GeSn3Si2N8 (space group Pm, monoclinic) was studied in PBE, where its formation energy per atom equals -0.12 eV per atom.
Ti6MoWC2N2 (space group C2, monoclinic) was studied in PBE+rVV10L (remark: doubtful: it includes the strain energy of another functional's geometry), where its formation energy per atom equals -0.86 eV per atom.
Within PW91, Zn2GeSiN4 (space group Pc, monoclinic) (remark: doubtful: it includes the strain energy of another functional's geometry) is found to have a formation energy per atom of -0.52 eV per atom.
A 2D slab of BiSc3SeTe5 (space group Cm, monoclinic) (1-layer) was studied in r2SCAN+D3(BJ)+SOC (remark: doubtful: it includes the strain energy of another functional's geometry), where its formation energy per atom equals -0.96 eV per atom.
FeCoPt2 (space group Pmmm) was studied in MACE-MPA-0 (machine-learned potential), where its formation energy per atom equals -0.17 eV per atom.
wolframite-type scandium tantalate was studied in SevenNet-l3i5+D3(BJ) (machine-learned potential), where its formation energy per atom equals -3.24 eV per atom.
Within r2SCAN, In2Al2S5O (space group C2, monoclinic) is found to have a formation energy per atom of -1.14 eV per atom.
Within SevenNet-l3i5 (machine-learned potential), Ti2SnO6 (space group C222, orthorhombic) is found to have a formation energy per atom of -2.45 eV per atom.